Calculated properties

Q: What does PET-OMat-S (machine-learned potential) give for Pt$_4$B$_3$ (C2/c)?
A: The lowest zone-centre optic mode frequency (negative when imaginary) is 39.60 cm-1.

Q: What does DFT (PBE) give for a free-standing 2D crystal of Al$_2$SeS?
A: The lowest zone-centre optic mode frequency (negative when imaginary) is 72.03 cm-1.

Q: What does DFT (PBEsol) give for CdZnS$_2$ (R3m) (-1% (10$\bar{1}$0) biaxial strain)?
A: The lowest zone-centre optic mode frequency (negative when imaginary) is 51.36 cm-1.

Task: estimate the DFT (PBE) result for InAlPAs (P3m1) (-2.4% (0001) biaxial strain).
Answer: lowest zone-centre optic mode frequency (negative when imaginary) 63.03 cm-1

Q: What does PET-OMat-S (machine-learned potential) give for MnFeNi$_6$ (P4/mmm)?
A: The lowest zone-centre optic mode frequency (negative when imaginary) is 148.2 cm-1.

Q: What does Stillinger-Weber (force field) give for HgZnSe2 (P63mc)?
A: The lowest zone-centre optic mode frequency (negative when imaginary) is 31.10 cm-1.

Task: estimate the r2SCAN meta-GGA result for fluorite-type PtIn$_2$ (+1% (001) biaxial strain).
Answer: lowest zone-centre optic mode frequency (negative when imaginary) 131.1 cm-1

Task: estimate the DFT (PBEsol) result for In$_2$PSb (P$\bar{4}$m2).
Answer: lowest zone-centre optic mode frequency (negative when imaginary) 43.34 cm-1